Calculated properties

An In atom (with a share of the trapped electrons; neighbours O at 2.06, 2.14 and 2.21 Å; nearest metal In at 2.94 Å; 1.52 Å from the defect) at an O vacancy with one H 2.8 Å away (charge -1; as H on metal; the missing O was bonded to 3 In; the metals nearest to the vacant site are In at 1.5 Å, In at 1.9 Å, In at 2.3 Å, In at 2.8 Å and In at 3.4 Å) in amorphous In-Zn-O with In:Zn = 5:1 was studied in r²SCAN (remark: a learned potential made the glass; metals trap two of the electrons, and in HSE06 such forms are almost never as stable as charge +1), where its ns(defect) − ns(no defect) within the same atom's sphere equals 0.13.

Within r2SCAN + one-dimensional multiphonon theory with HSE06 coupling, substitutional Ir on the Zr site in baddeleyite (zirconium oxide) (total spin moment of 1 μB in the 0 charge state and 0 μB in the -1 charge state) (remark: other routes probably dominate; such values missed their lab check badly, and real capture can be far faster) is found to have an electron capture cross section by direct multiphonon emission at 300 K for the defect in charge state 0 of 5.9e-21 cm².